DFT results

* C1 Sc1 Se1 Y1 (No. 186), (11-20) slab, 9.0 Å film: PBEsol surface energy γ 1.45 J m-2
* NaLiO2 (P63/mmc): HISS calculated band gap E_g 4.89 eV
* Ta4AlC3 MAX phase: TM D(E) averaged from about 0.4 eV below to about 0.4 eV above E_F 0.311 states/eV per atom
* Al1 La2 Pd3 Zn4 (No. 115), La_Pd (q = 0) center (8-fold site), 30-atom cell, from the pure elements: HSE06 (remark: doubtful: it includes the strain energy of another functional's geometry) formation energy E_f 2.51 eV
* N7 Nb3 Ta2 V2 (No. 156), P_N center (site 1 of 7), 4.76% P: HSE06 calculated E_gap (HOMO-LUMO) 0.000 eV
* Co2 Ni5 Rh4 (No. 2): MACE-MPA-0 (machine-learned potential) heat of formation 0.04 eV per atom
* scandium chromite (No. 62), (001) slab, 5.0 Å film: HSE06 (remark: not the ground state) surface energy γ 1.74 J m-2
* N3 W1 Y1 (No. 161), Se_N center, 1 in 24: r2SCAN50 calculated E_gap (HOMO-LUMO) 3.586 eV, net magnetic moment of the simulation cell (spin only) 1 μ_B, maximum atom-resolved spin moment 0.377 μ_B
* Ca5 Mg4 Y1 (No. 123), (101) slab, 15.2 Å film: r2SCAN+SOC D(E) averaged from about 0.2 eV below to about 0.2 eV above E_F 1.083 states/eV per atom
* germanium nitride (No. 141), Ru_Ge center (6-fold site), 1 in 12: HSE06 calculated largest eigenvalue gap in the neighborhood of the Fermi level 1.995 eV, calculated E_gap (HOMO-LUMO) 1.995 eV, net magnetic moment of the simulation cell (spin only) 2 μ_B, maximum atom-resolved spin moment 1.575 μ_B
* Pd5 Zn1 (No. 189), (10-10) slab, 4.1 Å film: r2SCAN workfunction 4.47 eV
* As2 Ba3 Ca3 P4 (No. 189), As_i (q = 0) center, 36-atom cell, from the pure elements: SevenNet-l3i5 (machine-learned potential) formation energy E_f 0.86 eV
* Al4 Ba1 Pt4 (No. 87), (101) slab, 8.2 Å film: BEEF-vdW (remark: doubtful) D(E) averaged from about 0.2 eV below to about 0.2 eV above E_F 0.421 states/eV per atom
* Fe8 Ir1 (No. 139): PBEsol D(E) averaged from about 0.2 eV below to about 0.2 eV above E_F 0.913 states/eV per atom, spin polarization near the Fermi level 30.11 %, G_H 99.66 GPa, Young's modulus E in the Hill approximation 258.7 GPa, elastic stiffness coefficient c11 293.0 GPa, elastic stiffness coefficient c12 172.7 GPa
* Bi1 P1 Sc2 (No. 194), Sn_Bi center, 1 in 8: r2SCAN+rVV10 substitution energy 0.48 eV
* Hg1 Tb1 (No. 221), (110) slab, 5.2 Å film: PBEsol workfunction 3.29 eV
* Al4 Cu1 (No. 139), (110) slab, 8.0 Å film: PBEsol calculated band gap E_g 0.00 eV
* ZrTi2Pt9 (P4/mmm): LAK (remark: doubtful: the average over energy may be far from the value at the Fermi level itself, and can even change the other way) D(E) averaged from about 0.4 eV below to about 0.4 eV above E_F 0.491 states/eV per atom
* Au1 Pt1 Ti1 (No. 107), (110) slab, 4.7 Å film: HSE06 calculated band gap E_g 0.00 eV
* Se2 Te1 Zn3 (No. 44), I_Se center, 1 in 10: PET-OMAD-S (machine-learned potential) substitution energy 0.85 eV
* S1 Sb2 Se1 Te1 (No. 12), nanosheet, 1 layer: r2SCAN+D3(BJ) electron affinity 4.55 eV
* Ca2 Ge4 Ir3 Pd1 (No. 115), O_i (q = 0) center, 30-atom cell: PBEsol D(E) averaged from about 0.4 eV below to about 0.4 eV above E_F 0.452 states/eV per atom
* ScCoGe (P-62m): r2SCAN D(E) averaged from about 0.2 eV below to about 0.2 eV above E_F 0.448 states/eV per atom, G_H 83.22 GPa, Young's modulus E in the Hill approximation 208.7 GPa, elastic stiffness coefficient c11 239.8 GPa, elastic stiffness coefficient c12 81.96 GPa, elastic stiffness coefficient c13 100.3 GPa
* ordered Sn0.25Ge0.75Se0.125Te0.875 (No. 1), Bi_Te center (site 3 of 7), 1 in 14: PBEsol calculated largest eigenvalue gap in the neighborhood of the Fermi level 0.209 eV, calculated E_gap (HOMO-LUMO) 0.000 eV